Within rVV10, monoclinic TiPt₃Cu₂ (P2/m) is found to have a density of states N(E) averaged over approximately E_F ± 0.4 eV of 0.418 states/eV per atom.
Within HSE06, monoclinic Ba₈Pt₂Pd₃ (C2/m) is found to have a density of states N(E) averaged over approximately E_F ± 0.4 eV of 0.449 states/eV per atom.
Within MS-B86bl, trigonal Fe₃Co₂Ni₅ (P3m1) is found to have a density of states N(E) averaged over approximately E_F ± 0.4 eV of 0.947 states/eV per atom, a spin polarization around the Fermi energy of -60.91 % and a highest spin magnetic moment among all atomic sites of 2.610 μB.
Within HSE06, La at the Y position (LaY) in hexagonal Y₃InO (P6₃/mmc) (5.56% La doping) is found to have a density of states N(E) averaged over approximately E_F ± 0.4 eV of 0.724 states/eV per atom.
Within HSEsol, TaNb4VN6 (R3) is found to have a density of states N(E) averaged over approximately E_F ± 0.4 eV of 0.145 states/eV per atom.
Within PBEsol, trigonal Au₃In₄Bi₃ (P3m1) is found to have a density of states N(E) averaged over approximately E_F ± 0.4 eV of 0.410 states/eV per atom.
Within HISS, a neutral Co vacancy (VCo) (next to 2 Al, 6 Co and 4 Ti) in tetragonal Ti₂Co₃Al₃ (P4mm) (32-atom supercell) is found to have a density of states N(E) averaged over approximately E_F ± 0.4 eV of 0.350 states/eV per atom.
trigonal HfMoAs (P31m) was studied in r2SCAN, where its density of states N(E) averaged over approximately E_F ± 0.4 eV equals 0.404 states/eV per atom.